DFT results

ZnNa4As2 (R-3m, no. 166) / r2SCAN meta-GGA / electron effective mass m* 0.19 m_e
SnSrAs (Cmcm, no. 63) / PET-OMat-S (machine-learned potential) (remark: without LO-TO splitting) / ω_max(Γ) 168 cm-1
Sn2Ge3Se2Te3 (R3m, no. 160) / GW (G₀W₀@r2SCAN) / computed band-gap energy 0.36 eV
L11 PtCu (R-3m), at 3 GPa / r2SCAN meta-GGA (remark: without LO-TO splitting) / ω_max(Γ) 247 cm-1